missing O atom with 2 F atoms added, near the boundary of monoclinic HfO<sub>2</sub>(001) on amorphous SiO<sub>2</sub>, 0.6 angstroms inside the SiO<sub>2</sub> (amorphous) from interface 1 / TASK (remark: one site in one model; involves a charge at which the stack's own anions bond to each other; the same calculation in HSE06 missed its lab check) / defect level (+2/0) measured from the valence band edge of monoclinic HfO<sub>2</sub>: 0.34 eV